Computed values

DFT (r2SCAN) run on zinc-blende indium phosphide [No. 216], interstitial H complexed with O on the P site, charge +2, Cs symmetry, local vibrational mode: the highest of 5, mainly a stretch of O-H (remark: the structure may be metastable in r2SCAN) finished: anharmonic fundamental wavenumber (along this mode alone) = 3442 cm-1, anharmonic first-overtone wavenumber = 6702 cm-1, anharmonic fundamental wavenumber (with D in place of H) = 2541 cm-1, anharmonic H/D wavenumber ratio = 1.355, anharmonic change of the wavenumber (from the harmonic one) = -4.8 %
DFT (r2SCAN) run on zinc-blende gallium phosphide [No. 216], interstitial H complexed with N on the P site, charge +1, C3v symmetry, local vibrational mode: the highest of 4, mainly a stretch of N-H finished: anharmonic fundamental wavenumber (along this mode alone) = 3160 cm-1, anharmonic first-overtone wavenumber = 6147 cm-1, anharmonic fundamental wavenumber (with D in place of H) = 2340 cm-1, anharmonic H/D wavenumber ratio = 1.350, anharmonic change of the wavenumber (from the harmonic one) = -5.0 %